Relaxed structures from a DFT study of these cases:
- C on O's site with added H near the interface of amorphous SiO2 on amorphous InGaZnO4
- C on O's site near the interface of amorphous SiO2 on amorphous InGaZnO4

They can include metastable forms and reference structures, such as a clean host or a free molecule. Learned potentials proposed many of the starting structures, and made any amorphous part.

A periodic cell (CGa20In20O149Si35Zn20, charge +3, net moment 1 μB), relaxed in r2SCAN:
245
Lattice="11 0 0 0 11 0 0 0 26.3236" pbc="T T T"
Si 9.101 10.063 -0.002
O 6.893 4.556 0.093
O 7.489 9.892 0.051
O 6.802 1.83 0.328
O 1.642 7.49 0.344
O 4.676 3.58 0.445
O 9.66 0.429 0.486
Zn 8.866 2.126 0.594
In 5.059 5.651 0.635
Ga 6.233 0.148 0.691
Zn 0.366 5.874 0.73
O 2.181 10.492 0.732
O 2.173 2.636 0.832
O 9.406 6.214 1.117
O 6.177 7.388 1.185
O 9.605 9.035 1.44
Ga 1.599 8.916 1.625
C 10.539 8.532 2.021
In 2.01 1.064 2.239
O 8.979 3.214 2.176
Zn 2.768 3.96 2.205
In 7.809 6.753 2.273
O 0.909 4.851 2.4
O 6.152 10.668 2.441
O 4.243 5.289 2.587
Zn 4.835 9.22 2.749
O 2.932 8.382 2.789
Ga 10.6 3.538 2.913
O 6.005 2.691 3.046
O 0.931 10.212 3.045
O 0.39 1.926 3.237
O 3.622 10.88 3.248
Zn 7.885 2.315 3.473
O 3.094 2.529 3.525
Ga 5.526 4.349 3.636
Zn 3.779 6.868 3.748
O 8.09 8.318 3.663
O 7.033 5.488 3.809
Zn 7.474 10.137 3.84
In 5.131 1.093 4.023
O 8.639 0.637 4.188
Ga 2.368 9.881 4.188
O 5.234 8.047 4.313
Zn 0.828 5.433 4.471
In 10.709 0.523 4.65
O 10.269 4.289 4.61
In 9.898 8.057 4.704
O 2.559 6.043 4.986
Zn 6.834 7.297 5.141
O 6.207 10.723 5.243
Ga 2.645 2.155 5.287
O 1.842 0.473 5.381
O 7.326 2.841 5.409
O 4.869 4.458 5.357
In 8.285 4.711 5.559
O 2.852 8.934 5.637
O 10.734 9.649 5.604
O 8.642 6.761 5.797
O 4.375 1.818 5.918
O 0.277 6.85 5.866
Zn 5.052 9.27 6.021
O 1.916 3.574 6.262
In 8.008 1.05 6.392
O 10.176 1.633 6.375
Ga 3.365 4.909 6.371
Ga 2.043 7.434 6.402
Zn 10.907 3.411 6.546
Ga 5.696 3.278 6.636
O 6.259 7.891 7.029
O 6.829 4.632 7.33
O 9.557 4.635 7.297
O 8.369 10.256 7.311
In 2.098 10.37 7.288
O 3.336 6.437 7.425
Ga 10.096 6.465 7.409
Zn 10.238 9.566 7.546
O 6.21 1.644 7.62
O 4.261 10.083 7.648
Ga 4.53 0.897 7.779
O 4.079 3.834 7.867
O 1.484 8.437 7.904
Ga 7.615 8.73 8.004
O 2.737 1.271 8.066
O 9.309 7.931 8.206
Zn 5.223 6.854 8.32
Zn 10.36 1.435 8.495
O 8.535 2.112 8.491
Ga 2.409 3.008 8.484
O 0.398 10.81 8.47
Ga 7.996 3.934 8.605
O 0.5 5.953 8.592
O 0.538 3.133 8.752
In 2.162 7.028 9.397
Ga 6.809 1.485 9.459
Ga 10.749 4.616 9.64
O 4.151 7.817 9.62
O 6.898 9.179 9.645
O 4.975 0.772 9.739
O 8.914 4.994 9.836
O 6.618 3.329 9.869
Zn 4.852 4.195 9.856
In 4.809 9.696 9.993
O 3.13 3.083 10.236
Zn 0.87 9.852 10.199
O 6.12 6.125 10.278
O 3.396 5.617 10.522
O 10.223 10.628 10.821
O 7.57 0.76 10.944
O 2.791 10.228 10.856
O 1.242 8.103 11.004
In 3.11 1.234 11.121
Ga 7.817 5.927 11.093
In 8.344 9.754 11.063
O 0.474 5.066 11.281
Ga 4.679 6.79 11.318
O 9.686 2.682 11.417
Zn 2.299 4.33 11.511
O 8.831 7.39 11.615
Ga 10.519 1.103 11.931
In 7.655 2.718 11.885
O 1.23 1.795 12.008
O 4.774 8.604 12.047
O 5.594 2.581 12.319
In 0.057 7.004 12.319
O 7.487 4.758 12.492
Zn 10.492 3.984 12.63
In 2.674 9.031 12.801
O 4.5 5.823 13.036
O 7.558 9.575 12.968
O 3.524 1.201 13.173
O 2.135 6.975 13.335
O 9.848 0.171 13.427
O 2.384 4.284 13.445
Si 5.053 1.638 13.567
O 10.171 5.628 13.65
Zn 8.434 7.907 13.563
O 10.323 8.505 13.613
Ga 5.726 9.283 13.592
O 5.87 0.234 13.671
O 1.292 10.263 13.705
In 5.903 4.349 13.895
Si 3.055 5.732 13.882
Zn 7.838 0.286 13.96
O 8.15 2.218 14.037
In 1.845 2.197 14.078
O 10.782 2.787 14.126
Si 10.766 9.982 14.118
O 6.539 7.766 14.375
O 4.023 9.276 14.527
O 5.079 2.663 14.783
Si 9.409 2.66 15
Si 9.716 5.576 15.212
O 8.596 6.764 15.407
O 3.39 5.74 15.459
O 9.057 4.144 15.553
O 6.337 5.354 15.563
Si 6.936 6.807 15.636
O 10.338 10.097 15.687
O 1.988 2.132 16.058
O 10.995 5.824 16.145
Si 3.993 9.766 16.102
O 9.686 1.632 16.211
O 5.362 10.61 16.26
O 7.868 10.844 16.379
O 2.702 10.637 16.482
Si 9.479 0.083 16.636
O 4.364 3.813 17.032
Si 3.558 5.187 16.994
O 6.575 7.517 17.032
O 4.127 8.542 17.131
Si 6.488 0.233 17.214
Si 2.416 1.091 17.19
O 6.284 1.829 17.315
O 2.057 5 17.591
Si 0.549 5.574 17.637
Si 4.959 2.598 17.888
Si 5.192 7.583 17.884
O 3.769 1.502 18.007
O 4.406 6.183 17.956
O 9.871 10.812 18.164
O 1.246 0.943 18.302
O 0.563 7.028 18.355
O 10.56 4.572 18.451
O 6.476 10.589 18.702
Si 10.862 0.721 19.082
O 10.016 2.089 19.312
O 5.451 3.167 19.334
O 5.696 8.147 19.329
O 2.611 8.192 19.635
Si 10.343 3.606 19.727
Si 1.209 7.384 19.777
Si 5.887 9.67 19.894
O 3.193 3.898 20.378
O 4.38 10.056 20.378
O 0.148 10.988 20.493
O 0.698 3.494 20.585
Si 4.784 3.878 20.6
O 1.508 6.007 20.569
O 0.209 8.334 20.629
O 9.203 4.209 20.743
O 5.214 5.436 20.799
Si 3.344 8.926 20.886
Si 1.852 4.501 21.008
O 6.798 9.812 21.23
Si 0.596 9.723 21.379
O 2.183 9.685 21.729
O 4.064 7.75 21.772
O 5.153 3.065 21.952
Si 5 6.46 22.023
Si 8.917 3.97 22.309
O 6.489 6.95 22.407
O 7.737 2.9 22.505
O 1.976 4.529 22.62
O 10.836 9.783 22.806
Si 6.748 10.333 22.778
O 6.134 0.826 22.894
Si 6.25 2.426 22.932
O 8.945 7.93 22.915
O 10.277 3.545 23.08
O 8.476 5.337 23.144
O 4.362 5.599 23.282
Si 7.821 6.831 23.254
O 8.31 10.468 23.281
Si 9.459 9.362 23.474
Si 2.884 5.131 23.776
O 5.964 9.339 23.762
O 2.195 6.513 24.34
O 5.946 2.962 24.444
Si 10.611 3.53 24.66
O 2.923 3.947 24.913
O 7.504 6.921 24.87
O 2.79 9.21 24.938
O 0.785 2.467 24.951
O 9.74 9.246 25.109
O 3.041 1.097 25.181
O 10.871 5.029 25.332
O 9.174 3.204 25.381
Si 2.688 7.631 25.38
Si 2.304 2.552 25.523
In 6.052 8.398 25.54
In 8.688 5.309 25.678
O 4.217 7.213 25.821
Si 3.2 10.575 25.76
Si 6.053 3.172 26.033
O 4.751 10.316 26.27

A periodic cell (CGa20In20O149Si35Zn20, charge +3, net moment 1 μB), relaxed in r2SCAN:
245
Lattice="11 0 0 0 11 0 0 0 26.3236" pbc="T T T"
O 6.873 4.563 0.219
Si 8.875 9.7 0.198
Zn 0.831 5.569 0.336
O 6.617 1.854 0.376
O 1.695 7.381 0.383
Zn 8.901 1.827 0.518
O 4.583 3.768 0.452
Ga 6.112 0.124 0.622
O 2.411 2.222 0.631
O 2.046 10.27 0.65
In 5.141 5.796 0.791
O 9.355 0.065 0.883
O 8.977 8.385 1.148
O 5.941 7.689 1.266
Ga 1.495 8.767 1.727
O 1.22 4.47 1.849
O 9.174 3.183 1.912
Zn 3.079 3.731 1.918
O 10.477 6.457 2.042
In 2.014 0.891 2.173
In 7.632 7.439 2.382
O 6.155 10.724 2.399
C 10.86 7.454 2.549
Ga 10.824 3.519 2.646
O 4.365 5.328 2.668
Zn 4.852 9.211 2.666
O 2.962 8.354 2.801
O 0.931 10.113 3.048
O 6.13 2.846 3.123
O 0.487 1.895 3.185
Zn 7.999 2.45 3.239
O 3.655 10.837 3.209
O 3.217 2.442 3.396
Ga 5.707 4.525 3.721
O 7.207 5.706 3.659
Zn 3.849 6.907 3.796
Zn 7.507 10.416 3.845
In 5.098 1.207 3.954
O 8.146 8.634 3.968
O 8.661 0.92 4.223
O 10.384 4.427 4.245
Ga 2.404 9.851 4.165
O 5.328 8.113 4.313
In 10.737 0.606 4.659
In 10.063 8.108 4.712
Zn 0.928 5.312 4.792
O 2.594 6.136 4.99
Ga 2.642 2.227 5.163
O 6.213 10.924 5.244
O 1.871 0.533 5.331
In 8.585 4.83 5.296
Zn 6.944 7.441 5.262
O 4.97 4.671 5.421
O 7.368 3.189 5.563
O 2.86 8.99 5.67
O 10.758 9.756 5.65
O 8.748 6.817 5.802
O 4.355 1.958 5.865
O 1.85 3.712 5.993
O 0.336 6.89 6.01
Zn 5.112 9.358 5.982
In 8.011 1.266 6.369
O 10.208 1.734 6.383
Ga 3.363 4.976 6.372
Ga 2.059 7.525 6.495
Ga 5.777 3.541 6.718
Zn 10.994 3.425 6.79
O 6.321 8.003 7.064
O 9.562 4.712 7.244
In 2.115 10.476 7.257
O 8.352 10.487 7.389
O 3.201 6.432 7.473
Ga 10.104 6.558 7.478
Zn 10.213 9.733 7.542
Ga 4.564 1.028 7.649
O 6.217 1.856 7.607
O 4.32 10.2 7.579
O 6.651 4.94 7.696
O 4.015 3.893 7.859
O 1.601 8.578 8.04
Ga 7.647 8.902 7.998
O 2.775 1.345 8.053
O 9.329 8.079 8.189
Zn 5.694 6.65 8.446
O 8.554 2.242 8.483
O 0.422 10.924 8.469
Zn 10.311 1.464 8.557
Ga 2.504 3.036 8.625
Ga 8.007 4.052 8.648
O 0.483 6.083 8.703
O 0.633 3.232 8.763
In 2.33 7.028 9.4
Ga 6.826 1.525 9.453
O 4.387 7.719 9.541
O 5.038 0.788 9.679
Ga 10.831 4.692 9.704
O 6.946 9.194 9.669
In 4.834 9.684 9.818
O 8.999 5.016 9.887
O 6.685 3.346 9.953
Zn 4.945 4.201 9.99
Zn 0.95 9.773 10.097
O 3.245 3.072 10.333
O 6.278 6.121 10.448
O 3.516 5.611 10.587
O 2.878 10.199 10.776
O 10.32 10.547 10.828
O 7.664 0.768 10.888
O 1.384 8.076 11.045
In 3.215 1.18 11.139
In 8.406 9.756 11.059
Ga 7.955 5.9 11.229
O 0.58 5.037 11.342
O 9.786 2.627 11.418
Ga 4.793 6.807 11.367
Zn 2.407 4.34 11.585
O 8.965 7.373 11.675
Ga 10.621 1.038 11.918
In 7.749 2.671 11.904
O 1.323 1.743 12.014
O 4.806 8.591 12.055
O 5.681 2.559 12.361
In 0.16 6.987 12.355
Zn 10.569 3.934 12.647
O 7.625 4.691 12.584
In 2.728 8.998 12.774
O 7.62 9.546 12.958
O 4.585 5.795 13.094
O 3.605 1.167 13.195
O 9.922 0.131 13.419
O 2.209 6.938 13.373
O 2.476 4.248 13.507
Si 5.131 1.608 13.598
O 10.236 5.59 13.649
Zn 8.525 7.919 13.601
Ga 5.772 9.261 13.587
O 5.946 0.202 13.675
O 10.424 8.47 13.671
O 1.372 10.248 13.72
In 5.988 4.308 13.934
Si 3.136 5.708 13.93
Zn 7.912 0.24 13.967
In 1.913 2.148 14.089
O 8.22 2.167 14.052
O 10.851 2.748 14.148
Si 10.846 9.962 14.137
O 6.609 7.774 14.409
O 4.066 9.249 14.527
O 5.152 2.624 14.824
Si 9.473 2.627 15.013
Si 9.768 5.543 15.202
O 8.654 6.734 15.412
O 3.438 5.735 15.513
O 9.107 4.113 15.552
O 6.382 5.346 15.594
Si 6.995 6.794 15.657
O 10.38 10.091 15.698
O 2.013 2.076 16.074
O 0.055 5.789 16.127
Si 4.028 9.742 16.097
O 9.729 1.612 16.24
O 5.367 10.638 16.232
O 7.889 10.837 16.378
O 2.718 10.576 16.508
Si 9.504 0.061 16.645
Si 3.591 5.182 17.041
O 4.371 3.791 17.089
O 6.648 7.489 17.068
O 4.209 8.529 17.134
Si 6.498 0.231 17.196
Si 2.429 1.033 17.206
O 6.303 1.826 17.344
O 2.086 5.022 17.644
Si 0.564 5.561 17.633
Si 4.96 2.558 17.92
Si 5.255 7.564 17.902
O 3.78 1.452 18.023
O 4.458 6.17 17.992
O 9.877 10.767 18.175
O 1.253 0.899 18.321
O 10.562 4.539 18.414
O 0.504 7.013 18.353
O 6.442 10.564 18.668
Si 10.859 0.687 19.09
O 9.998 2.056 19.288
O 5.418 3.087 19.397
O 5.722 8.132 19.359
O 2.553 8.178 19.622
Si 10.314 3.577 19.682
Si 1.148 7.378 19.773
Si 5.856 9.677 19.881
O 3.137 3.886 20.378
O 4.336 10.017 20.367
O 0.123 10.979 20.517
O 0.643 3.475 20.577
Si 4.722 3.833 20.623
O 1.445 5.997 20.562
O 0.152 8.321 20.636
O 9.154 4.194 20.682
O 5.181 5.383 20.8
Si 3.293 8.897 20.878
Si 1.79 4.491 20.991
O 6.77 9.928 21.191
Si 0.544 9.702 21.405
O 2.138 9.647 21.736
O 3.991 7.696 21.755
O 5.025 3.05 22.017
Si 4.932 6.414 22.008
Si 8.844 3.958 22.235
O 6.419 6.903 22.406
O 7.618 2.956 22.455
O 1.876 4.513 22.607
O 10.783 9.763 22.827
Si 6.71 10.382 22.755
O 6.078 0.865 23
Si 6.167 2.462 22.982
O 10.178 3.476 23.031
O 8.851 7.971 22.956
O 8.44 5.341 23.116
O 8.266 10.52 23.236
O 4.276 5.541 23.257
Si 7.751 6.856 23.252
Si 9.393 9.412 23.531
O 5.895 9.307 23.62
Si 2.886 4.887 23.77
O 5.946 3.092 24.488
Si 10.459 3.346 24.611
O 2.971 3.534 24.686
O 2.164 6.1 24.651
O 2.745 8.963 24.834
O 2.793 0.749 24.866
O 7.41 6.848 24.876
O 0.664 2.364 24.973
O 9.643 9.319 25.134
Si 2.249 2.223 25.346
O 9.02 2.936 25.269
O 10.588 4.875 25.333
In 8.474 5.064 25.399
Si 2.708 7.442 25.411
In 5.92 8.46 25.436
O 4.272 7.096 25.722
Si 3.042 10.353 25.667
Si 5.956 3.22 26.099
O 7.27 9.932 26.141
O 4.601 10.262 26.214

A periodic cell (CGa20In20O149Si35Zn20, charge +4), relaxed in r2SCAN:
245
Lattice="11 0 0 0 11 0 0 0 26.3236" pbc="T T T"
O 7.609 10.003 0.027
O 4.731 10.398 0
O 6.856 4.631 0.066
O 9.789 0.575 0.197
Zn 8.782 2.115 0.173
O 6.723 1.961 0.27
Zn 0.469 5.934 0.357
O 4.589 3.755 0.48
Ga 6.303 0.224 0.593
O 1.631 7.611 0.553
O 1.749 2.437 0.657
O 2.096 10.356 0.715
O 9.544 6.218 0.839
In 5.393 5.899 0.89
O 9.932 9.173 1.154
O 6.432 7.765 1.288
O 9.473 3.171 1.701
Ga 0.745 8.906 1.674
Ga 0.287 3.141 1.811
In 8.529 7.668 1.787
Zn 3.236 3.852 1.893
O 1.328 4.741 1.872
In 2.19 0.846 2.146
O 6.363 10.878 2.391
Zn 5.358 9.211 2.638
O 4.54 5.334 2.692
O 0.249 7.558 2.948
Zn 8.227 2.48 3.002
O 6.329 2.791 3.048
O 1.03 10.164 3.078
O 0.693 1.979 3.182
O 3.382 2.338 3.202
O 3.813 10.573 3.185
Zn 1.292 6.003 3.425
O 8.353 8.588 3.631
Ga 5.838 4.379 3.79
Zn 7.753 10.402 3.812
In 5.267 1.147 3.906
O 8.767 1.002 4.117
O 7.148 5.634 4.055
C 10.703 4.868 4.208
Zn 4.3 6.682 4.164
O 9.822 4.171 4.322
O 5.367 8.209 4.271
Ga 2.426 10.036 4.281
In 10.79 0.732 4.665
In 10.211 8.12 4.693
O 2.598 6.224 4.79
Zn 7.118 7.513 4.906
Ga 2.717 2.263 5.014
O 6.402 10.868 5.189
O 1.936 0.58 5.326
O 4.833 4.651 5.356
O 2.86 8.978 5.627
O 10.695 9.87 5.624
O 4.4 1.932 5.721
O 7.151 3.105 5.668
O 1.773 3.662 5.768
O 8.814 6.939 5.798
In 7.934 5.03 5.961
O 0.385 6.973 6.041
Zn 5.266 9.404 6.018
Ga 3.142 4.92 6.204
In 7.978 1.264 6.361
O 10.203 1.823 6.367
Ga 2.074 7.535 6.471
Ga 5.495 3.329 6.699
Zn 0.045 3.519 6.783
O 6.361 7.924 6.916
O 9.594 4.772 7.259
O 3.295 6.406 7.322
In 2.138 10.458 7.305
Ga 10.175 6.629 7.441
O 8.24 10.48 7.443
Zn 10.12 9.803 7.511
O 4.319 10.097 7.579
O 6.125 1.742 7.703
O 3.848 3.842 7.662
O 6.591 4.857 7.669
Ga 4.585 0.84 8
Ga 7.629 8.79 7.987
Zn 5.32 6.589 8.068
O 1.692 8.552 8.075
O 2.818 1.274 8.236
O 9.363 8.107 8.222
O 8.54 2.197 8.444
O 0.409 10.914 8.438
Zn 10.359 1.513 8.497
Ga 2.56 3.031 8.699
O 0.672 3.239 8.745
O 0.509 6.066 8.688
Ga 7.883 3.957 8.789
In 2.312 6.995 9.428
Ga 6.945 1.347 9.457
O 4.429 7.569 9.514
Ga 10.775 4.701 9.662
O 6.967 9.04 9.686
O 5.107 0.599 9.839
O 8.935 4.984 9.904
O 6.744 3.14 10.03
In 4.892 9.498 10.013
Zn 0.93 9.698 10.079
O 3.325 3.038 10.405
Zn 5.121 3.927 10.747
O 3.304 5.644 10.708
O 6.152 5.744 10.711
O 2.879 10.096 10.805
O 10.319 10.433 10.832
O 7.716 0.607 10.924
In 3.144 1.09 11.14
O 1.339 8.034 11.068
In 8.435 9.573 11.1
O 0.467 4.981 11.335
Ga 7.905 5.79 11.331
O 9.746 2.533 11.38
Ga 4.717 6.671 11.404
Zn 2.278 4.276 11.601
O 8.873 7.31 11.71
Ga 10.582 0.951 11.887
O 1.279 1.687 11.967
In 7.749 2.491 11.978
O 4.802 8.483 12.058
O 5.612 2.585 12.309
In 0.166 6.93 12.389
Zn 10.403 3.909 12.614
O 7.716 4.528 12.678
In 2.692 8.941 12.813
O 7.606 9.486 13.016
O 4.575 5.663 13.136
O 3.56 1.182 13.189
O 9.892 0.088 13.418
O 2.211 6.889 13.391
O 2.405 4.205 13.524
O 5.919 0.195 13.563
Si 5.091 1.594 13.565
O 10.182 5.573 13.645
Ga 5.769 9.207 13.596
Zn 8.515 7.859 13.661
O 10.407 8.435 13.668
O 1.348 10.22 13.738
Si 3.114 5.636 13.952
Zn 7.874 0.16 14.06
In 1.839 2.126 14.061
O 8.177 2.096 14.108
O 10.792 2.726 14.097
In 6.067 4.288 14.054
Si 10.819 9.929 14.148
O 6.574 7.706 14.444
O 4.074 9.252 14.517
O 5.217 2.575 14.807
Si 9.455 2.599 15.018
Si 9.764 5.519 15.213
O 3.425 5.72 15.525
O 8.653 6.714 15.452
O 9.095 4.089 15.554
O 6.396 5.328 15.711
Si 6.996 6.784 15.725
O 10.339 10.056 15.708
O 2.056 2.104 16.026
O 0.091 5.774 16.07
Si 4.04 9.758 16.093
O 9.766 1.596 16.233
O 5.377 10.669 16.214
O 7.878 10.869 16.375
O 2.725 10.592 16.48
Si 9.5 0.058 16.66
O 4.368 3.788 17.064
Si 3.588 5.181 17.055
O 6.659 7.512 17.115
O 4.229 8.547 17.128
Si 6.486 0.252 17.219
Si 2.431 1.056 17.167
O 6.287 1.841 17.416
Si 0.583 5.613 17.596
O 2.085 5.025 17.657
Si 5.249 7.576 17.927
O 3.762 1.459 18.021
Si 4.929 2.58 17.953
O 4.457 6.177 17.997
O 1.222 0.947 18.233
O 0.565 7.099 18.238
O 9.854 10.826 18.2
O 10.53 4.664 18.38
O 6.455 10.547 18.673
Si 10.848 0.81 19.044
O 10.007 2.186 19.207
O 5.298 3.168 19.425
O 5.699 8.137 19.39
Si 10.263 3.708 19.649
O 2.578 8.229 19.577
Si 1.128 7.508 19.68
Si 5.856 9.683 19.9
O 3.044 4.122 20.423
O 0.126 8.542 20.416
O 4.343 10.059 20.364
O 0.162 0.191 20.496
O 0.568 3.658 20.589
O 9.021 4.292 20.555
O 1.298 6.178 20.586
Si 4.619 3.935 20.651
O 5.193 5.439 20.893
Si 3.282 8.946 20.853
Si 1.685 4.692 21.048
O 6.748 9.909 21.231
Si 0.552 9.848 21.282
O 2.124 9.73 21.67
O 3.926 7.748 21.771
O 4.845 3.081 22.013
Si 8.723 4.092 22.121
Si 4.879 6.486 22.075
O 7.463 3.131 22.362
O 6.324 7.053 22.498
O 1.79 4.756 22.676
O 10.764 9.856 22.681
O 10.099 3.561 22.797
O 8.789 8.076 22.79
Si 6.706 10.471 22.759
O 6.06 0.947 22.899
Si 6.061 2.546 22.911
O 8.417 5.471 23.011
Si 7.736 6.945 23.201
O 8.269 10.633 23.215
O 4.228 5.635 23.344
Si 9.385 9.48 23.358
O 5.926 9.495 23.773
Si 2.793 5.082 23.873
O 5.794 3.091 24.436
Si 10.464 3.499 24.355
O 0.574 2.353 24.639
O 2.8 3.722 24.808
O 2.236 6.34 24.797
O 7.49 6.998 24.846
O 9.713 9.299 24.944
O 8.977 3.26 25.029
O 2.86 9.106 24.962
O 2.887 0.976 25.128
O 10.829 4.918 25.11
Si 2.039 2.376 25.323
In 8.662 5.316 25.529
In 6.097 8.537 25.509
Si 2.752 7.621 25.64
Si 3.147 10.493 25.785
Si 5.929 3.3 26.012
O 4.307 7.313 26.102
Si 9.288 10.108 26.264

A periodic cell (CGa20In20O149Si35Zn20, charge +4), relaxed in r2SCAN:
245
Lattice="11 0 0 0 11 0 0 0 26.3236" pbc="T T T"
Si 9.21 10.129 0.045
O 6.944 4.597 0.064
O 9.742 0.586 0.197
O 1.771 7.378 0.2
O 7.585 9.932 0.168
O 6.825 1.885 0.355
Zn 8.874 2.192 0.54
O 4.728 3.644 0.458
In 5.147 5.707 0.626
Ga 6.29 0.189 0.689
Zn 0.365 5.838 0.7
O 2.252 10.574 0.718
O 2.216 2.769 0.766
O 9.45 6.32 1.101
O 6.24 7.453 1.196
Ga 1.705 8.84 1.275
O 9.801 9.482 1.593
C 10.99 9.427 2.04
In 2.094 1.233 2.139
O 8.959 3.2 2.183
Zn 2.754 4.094 2.172
In 7.906 6.907 2.3
O 0.857 4.834 2.382
O 6.054 10.754 2.454
O 4.213 5.389 2.562
Zn 4.769 9.289 2.743
O 2.765 8.487 2.755
Ga 10.598 3.485 2.885
O 0.341 1.797 3.122
O 5.949 2.764 3.108
O 0.259 9.912 3.202
O 3.449 10.922 3.207
Zn 7.81 2.384 3.48
O 3.063 2.623 3.488
Ga 5.463 4.438 3.648
Zn 3.626 6.926 3.72
O 8.157 8.439 3.716
O 6.996 5.56 3.768
Zn 7.376 10.196 3.861
In 5.037 1.135 4.005
Ga 2.222 9.859 4.122
O 8.526 0.727 4.27
O 5.101 8.085 4.268
Zn 0.652 5.501 4.481
O 10.206 4.241 4.582
In 10.592 0.618 4.75
O 2.381 6.117 4.914
Zn 6.619 7.232 5.116
O 1.753 0.498 5.23
Ga 2.573 2.194 5.244
O 6.045 10.729 5.225
In 9.504 8.385 5.311
O 4.79 4.596 5.374
O 7.227 2.963 5.524
In 8.277 4.758 5.482
O 2.688 8.941 5.599
O 10.879 9.77 5.798
O 4.305 1.892 5.872
O 8.364 6.773 5.885
O 0.05 6.888 5.934
Zn 4.923 9.242 6.028
O 1.791 3.62 6.13
Ga 3.199 4.954 6.324
In 7.915 1.09 6.445
O 10.083 1.695 6.443
Ga 1.822 7.475 6.405
Zn 10.853 3.455 6.61
Ga 5.584 3.381 6.669
O 8.37 10.04 6.878
O 6.124 7.878 7.031
In 1.946 10.4 7.213
O 9.419 4.64 7.293
O 3.007 6.42 7.391
O 6.605 4.775 7.54
O 6.111 1.672 7.623
Ga 10.05 6.409 7.555
O 4.122 10.088 7.609
Ga 4.439 0.896 7.717
O 3.94 3.864 7.841
Zn 10.277 9.542 7.799
O 2.643 1.309 7.892
Ga 7.528 8.734 7.903
O 1.353 8.493 7.965
O 9.228 7.936 8.203
Zn 5.601 6.552 8.428
O 8.428 2.086 8.488
Ga 2.359 2.987 8.516
Zn 10.282 1.484 8.574
Ga 7.893 3.933 8.641
O 0.364 10.9 8.563
O 0.492 3.15 8.732
O 0.425 5.944 8.708
In 2.226 6.985 9.357
Ga 6.673 1.46 9.502
O 4.276 7.658 9.509
O 6.903 9.319 9.522
O 4.879 0.72 9.697
Ga 10.732 4.566 9.737
O 6.542 3.299 9.905
Zn 4.777 4.095 9.905
O 8.898 4.92 9.87
In 4.743 9.604 9.873
O 3.08 2.993 10.246
Zn 0.888 9.79 10.253
O 6.24 6.143 10.362
O 3.453 5.534 10.539
O 2.803 10.152 10.838
O 7.542 0.729 10.92
O 10.22 10.533 10.871
O 1.302 8.014 11.001
In 8.309 9.726 11.062
In 3.116 1.152 11.174
Ga 7.888 5.866 11.194
O 0.499 4.987 11.343
Ga 4.729 6.735 11.327
O 9.709 2.601 11.418
Zn 2.326 4.28 11.553
O 8.892 7.345 11.638
In 7.676 2.624 11.935
Ga 10.54 1.023 11.977
O 1.247 1.718 12.041
O 4.787 8.55 12.011
O 5.599 2.505 12.317
In 0.112 6.952 12.354
O 7.54 4.66 12.544
Zn 10.49 3.913 12.669
In 2.714 8.957 12.819
O 4.545 5.763 13.044
O 7.584 9.525 12.971
O 3.544 1.131 13.211
O 2.177 6.908 13.349
O 9.867 0.102 13.47
O 2.436 4.222 13.476
Si 5.08 1.573 13.581
Zn 8.484 7.875 13.585
Ga 5.754 9.22 13.577
O 5.905 0.175 13.677
O 10.189 5.575 13.659
O 10.373 8.44 13.659
O 1.325 10.204 13.687
In 5.937 4.295 13.94
Si 3.106 5.675 13.903
Zn 7.861 0.206 14.071
In 1.873 2.147 14.119
O 8.18 2.152 14.073
O 10.806 2.719 14.141
Si 10.812 9.922 14.149
O 6.575 7.699 14.354
O 4.067 9.211 14.525
O 5.116 2.603 14.794
Si 9.44 2.61 15.034
Si 9.752 5.536 15.229
O 8.631 6.724 15.417
O 3.454 5.7 15.473
O 9.1 4.1 15.572
O 6.378 5.311 15.595
Si 6.972 6.768 15.642
O 10.416 10.055 15.723
O 2.011 2.096 16.096
O 0.042 5.804 16.139
Si 4.042 9.717 16.102
O 9.733 1.589 16.244
O 5.424 10.543 16.251
O 7.927 10.799 16.356
O 2.758 10.607 16.457
Si 9.54 0.036 16.663
O 4.398 3.772 17.046
Si 3.61 5.158 17.016
O 6.614 7.508 17.02
O 4.161 8.502 17.141
Si 6.54 0.188 17.203
Si 2.464 1.04 17.207
O 6.329 1.783 17.283
O 2.104 5.005 17.601
Si 0.591 5.568 17.638
Si 5.012 2.551 17.884
Si 5.243 7.558 17.893
O 3.825 1.451 18.009
O 4.474 6.148 17.969
O 9.907 10.769 18.195
O 1.302 0.858 18.322
O 10.606 4.545 18.425
O 0.58 7.019 18.361
O 6.547 10.56 18.693
Si 10.913 0.678 19.108
O 10.084 2.059 19.307
O 5.532 3.112 19.321
O 5.758 8.13 19.331
O 2.638 8.2 19.615
Si 10.405 3.581 19.706
Si 1.242 7.382 19.777
Si 5.949 9.656 19.896
O 3.279 3.925 20.297
O 4.437 10.044 20.361
O 0.774 3.481 20.546
O 0.189 10.965 20.53
Si 4.864 3.867 20.563
O 1.562 6.001 20.553
O 9.259 4.192 20.708
O 5.338 5.415 20.749
O 0.257 8.319 20.662
Si 1.931 4.491 20.949
Si 3.395 8.915 20.862
O 6.859 9.821 21.231
Si 0.654 9.704 21.416
O 4.127 7.724 21.721
O 2.25 9.664 21.738
O 5.187 3.062 21.936
Si 5.107 6.462 21.951
Si 8.961 3.993 22.274
O 6.578 7.008 22.33
O 7.775 2.937 22.502
O 2.098 4.486 22.559
Si 6.83 10.354 22.776
O 6.208 0.843 22.888
Si 6.294 2.444 22.921
O 9.029 7.953 22.926
O 10.926 9.777 22.864
O 10.327 3.581 23.044
O 8.529 5.369 23.094
O 4.5 5.586 23.216
Si 7.888 6.862 23.205
O 8.386 10.476 23.297
Si 9.535 9.373 23.523
Si 3.009 5.143 23.677
O 6.032 9.375 23.772
O 2.333 6.565 24.16
O 5.973 2.966 24.441
Si 10.66 3.601 24.618
O 7.541 6.94 24.823
O 0.85 2.551 24.899
O 3.025 4.011 24.867
O 2.841 9.251 24.952
O 3.099 1.165 25.162
Si 2.823 7.627 25.242
O 9.773 9.224 25.167
O 10.929 5.11 25.272
O 9.231 3.309 25.368
Si 2.366 2.636 25.455
In 6.181 8.444 25.54
In 8.732 5.387 25.659
O 4.335 7.245 25.744
Si 3.277 10.643 25.724
Si 6.088 3.219 26.02
O 4.811 10.37 26.252
